According to GFN1-xTB (tight binding), AlGa3O6 (space group No. 8) (+2% uniaxial strain along [001], other dimensions held) has an energy relative to the unstrained cell of 3.054 meV/atom and a uniaxial stress, positive in tension of 4.354 GPa.
At the r2SCAN meta-GGA level, BaF6Sn (space group No. 148) (+0.75% biaxial strain in the (0001) plane) shows an energy relative to the unstrained cell of 0.047 meV/atom and a mean in-plane stress, positive in tension of 0.766 GPa.
According to DFT (PBEsol), O9SnSr3Ti2 (space group No. 65) (+2.4% biaxial strain in the (001) plane) has a calculated band gap of 2.3 eV.
According to PW91, a two-dimensional structure of S8SnTi2Zr (+1% biaxial strain in its plane) has an electron affinity of 5.9 eV.
At the MACE-MPA-0 (machine-learned potential) level, Ge7Sn (space group No. 156) shows a volume of 25 Å³ per atom.
At the DFT-LDA level, AuBi2Cu5Sn4 (space group No. 8) shows a density of states within about 0.4 eV of the Fermi level of 0.381 states/eV per atom.
According to DFT (PBE), BiMnPb (space group No. 70) has a lattice constant a of 5.747 Å, a lattice constant b of 10.03 Å and a lattice constant c of 20.28 Å.
At the PET-OMat-S (machine-learned potential) level, Ba2Mn2Sb2O (space group P63/mmc) (-1.5% uniaxial strain along [0001]) shows an energy relative to the unstrained cell of 0.998 meV/atom and a uniaxial stress, positive in tension of -0.724 GPa.
At the r2SCAN meta-GGA level, Sn3Si (space group P-4m2) (-0.8% uniaxial strain along [110]) shows an energy relative to the unstrained cell of 0.307 meV/atom and a uniaxial stress, positive in tension of -0.418 GPa.
According to DFT (PBE), NiPt3Si4 (space group Pm) has a lattice constant a of 5.500 Å, a lattice constant b of 3.569 Å, a lattice constant c of 5.948 Å, a density of 10.76 g/cm³, a mean distance to the nearest neighbour of 2.390 Å and a β of the conventional cell of 90.21 °.
At the rev-vdW-DF2 level, BN2Sc (space group No. 164) shows a lowest optical phonon at the zone centre (negative if imaginary) of -65.88 cm⁻¹.
At the PET-OMat-S (machine-learned potential) level, rutile FeF2 (space group P42/mnm) (on the lattice of MnF2) shows a shear modulus (Hill average) of 29.89 GPa, a Young's modulus (Hill average) of 77.54 GPa, a Poisson's ratio (Hill average) of 0.297, a longitudinal speed of sound in a polycrystal of 5.246 km/s, a transverse speed of sound in a polycrystal of 2.818 km/s and an elastic Debye temperature of 390.6 K. In the lab, unstrained FeF2 (P42/mnm) shows a Debye temperature of 298 K (powder, bulk sample, from Mössbauer data, Mössbauer spectroscopy).